Simulation summary

compound, symmetry, functional, remark, result
IrWSb4C6O6F26, P1, r²SCAN+rVV10, the magnetic order is undecided, maximum magnetic moment on an individual atom 0.30 Bohr magnetons; net magnetization 0.02 T; energy change from FM to the most stable non-FM ordering 0.0 meV per magnetic atom
tetragonal Mg2O4V, "I41/amd, #141", r2SCAN, the magnetic order is undecided, maximum magnetic moment on an individual atom 0.75 Bohr magnetons; net magnetization 0.16 T; energy change from FM to the most stable non-FM ordering 0.0 meV per magnetic atom
orthorhombic Gd7Pt2Te2, "Imm2, #44", r²SCAN+rVV10, the magnetic order is undecided, maximum magnetic moment on an individual atom 7.49 Bohr magnetons; net magnetization 0.00 T; magnitude of the spin polarisation P at the Fermi energy 0.00 %; energy change from FM to the most stable non-FM ordering -3 meV per magnetic atom
cubic Fe4ScZr, "F-43m, #216", r2SCAN, -, maximum magnetic moment on an individual atom 2.51 Bohr magnetons; net magnetization 0.92 T; magnitude of the spin polarisation P at the Fermi energy 19 %; energy change from FM to the most stable non-FM ordering 177 meV per magnetic atom
trigonal Al2CoF9, "P-3m1, #164", r2SCAN, -, maximum magnetic moment on an individual atom 3.13 Bohr magnetons; net magnetization 0.00 T; energy change from FM to the most stable non-FM ordering -5 meV per magnetic atom
Cr4SiS8, F-43m, r2SCAN, -, maximum magnetic moment on an individual atom 2.72 Bohr magnetons; net magnetization 0.00 T; energy change from FM to the most stable non-FM ordering -14 meV per magnetic atom
tetragonal CoCu2O2Se2Sr2, "I4/mmm, #139", r²SCAN+rVV10, -, maximum magnetic moment on an individual atom 2.37 Bohr magnetons; net magnetization 0.00 T; energy change from FM to the most stable non-FM ordering -107 meV per magnetic atom
Sc32CuSb31, Im-3m, r2SCAN, -, maximum magnetic moment on an individual atom 0.28 Bohr magnetons; net magnetization 0.08 T; magnitude of the spin polarisation P at the Fermi energy 48 %; energy change from FM to the most stable non-FM ordering 5 meV per magnetic atom
hexagonal ErFe3Ge2, "P6/mmm, #191", r2SCAN, 4f moments left out, maximum magnetic moment on an individual atom 2.48 Bohr magnetons; net magnetization 0.00 T; magnitude of the spin polarisation P at the Fermi energy 0.00 %; energy change from FM to the most stable non-FM ordering -72 meV per magnetic atom
triclinic Ag24OsP7Te32, "P1, #1", r²SCAN+rVV10, -, maximum magnetic moment on an individual atom 1.13 Bohr magnetons; net magnetization 0.02 T
monoclinic MnPdSb6, "C2/m, #12", r2SCAN, -, maximum magnetic moment on an individual atom 3.55 Bohr magnetons; net magnetization 0.00 T; magnitude of the spin polarisation P at the Fermi energy 0.00 %; energy change from FM to the most stable non-FM ordering -101 meV per magnetic atom
rhombohedral IrO12Sc6, "R-3, #148", r2SCAN, -, maximum magnetic moment on an individual atom 1.18 Bohr magnetons; net magnetization 0.00 T; energy change from FM to the most stable non-FM ordering -4 meV per magnetic atom